Calculations on an extra Ti atom in amorphous LaAlO3 (charge +4, mean over cells) with RPA on r2SCAN's orbitals (remark: not checked against measurements; a learned potential made the glass; a lower path may be missing; from 1 of 2 cells) yield a change from r2SCAN in the barrier to migrate 10 Å from its lowest site of 0.18 eV.